RPBE predicts that substitutional Co on the Ni sublattice at the Σ7 (321)/[-111] STGB in CsCl-type NiAl (one impurity atom per 0.92 nm²) (remark: not checked against measurements) has a solute segregation energy to the energetically preferred site from a substitutional site in bulk NiAl (negative if bound) of -0.07 eV.
RPBE predicts that Ru substituting for Ni at the coincidence interface of NiAl(110) with Ru(0001) (one solute per 0.93 nm² of interface, lattice-matched at 8:15 surface cells with a 30° twist, mismatch strain of -0.2% and -2.2% taken up by Ru) (remark: not checked against measurements; an idealized interface, with no sites tried inside the Ru) has a solute segregation energy to the energetically preferred site from a substitutional site in bulk NiAl (negative if bound) of -0.11 eV.
r2SCAN predicts that substitutional S_Ni at the coincidence boundary between NiAl (110) and N-terminated wz-AlN (000-1) (substitutional on Ni (1.0 Å from the interface plane, one solute per 0.93 nm²), 8:11 commensurate cells, misorientation 12.4°, AlN strains 3.7% and -2.7%) (remark: not checked against measurements; an idealized interface, with no sites tried inside the AlN) has an E<sub>seg</sub> vs. substitutional solute in bulk NiAl (E<sub>seg</sub> < 0: segregation favored) of -2.29 eV.
r2SCAN predicts that Ti substituting for Al at the coincidence interface of NiAl(110) with Si-terminated 3C-SiC(111) (one solute atom per 1.16 nm², matched at 10:14 surface cells, rotated by 10.9°, SiC strained by 1.4% and -0.6%) (remark: not checked against measurements; an idealized interface, with no sites tried inside the SiC) has a solute segregation energy to the energetically preferred site from a substitutional site in bulk NiAl (negative if bound) of -0.49 eV.